Calculated properties

Crystal	Symmetry	Method	B0 [GPa]
tetragonal AgCuAl2S4	I-42m, tetragonal	PBEsol	86
rhombohedral AgAl4Si	R-3m, rhombohedral	PBEsol	85